r2SCAN gives monoclinic Tl$_{3}$AsSeS$_{2}$ (Cm) (remark: doubtful: the cell and its end members may not have kept one structure) a mixing enthalpy with respect to R3m Tl$_{3}$AsSe$_{3}$ and R3m Tl$_{3}$AsS$_{3}$ of 1.928 meV atom⁻¹.